Simulation summary

Within r²SCAN, CoPd₅C₂ [C2, no. 5] is found to have a mean distance between the cobalt site and the 2 closest atoms of 1.803 Å.